We ran MACE-MPA-0 (machine-learned potential) on Zr2Cu3 (P4/nmm) (remark: without LO-TO splitting) and found that its highest optical phonon frequency at Γ is 181 cm⁻¹.
We ran DD-RSH-CAM+SOC on SrBi2O6 (P-31m) (+4.5% biaxial strain in the (10-10) plane) and found that its theoretical min. direct gap is 4.143 eV.
When Hf2VW (Fm-3m) is calculated with r2SCAN meta-GGA (remark: doubtful), the average nearest-neighbor distance ⟨d$_{NN}$⟩ is 2.885 Å, the a is 6.662 Å and the avg. NN distance at the Hf site (8 neighbors) is 2.885 Å.
When Te4 W3 (P6$_3$/m) (uniaxially strained by +1.5% along [1$\bar{1}$00]) is calculated with DFT (PBEsol) (remark: without LO-TO splitting), the highest optical phonon frequency at Γ is 206 cm⁻¹.